Calculated properties

polycrystalline C11b WSi2 interconnect line with a 1 nm nonconducting liner, trench depth = 2 × width, 295 K, diffuse wall scattering, grains as long as the line is wide by r2SCAN + a Boltzmann-Landauer line model (remark: not checked against measurements; some of the line model's inputs missed their lab checks; the comparison may favor copper; the grain boundaries' resistance may depend on the cell; the grain boundaries' resistance may not be converged; another form of a grain boundary would change it) -> resistance normalized to a Cu line with a 1 nm liner at 10 nm trench width 29.7, resistance normalized to a Cu line with a 1 nm liner at 20 nm trench width 25.4, resistance normalized to a Cu line with a 1 nm liner at 50 nm trench width 19.0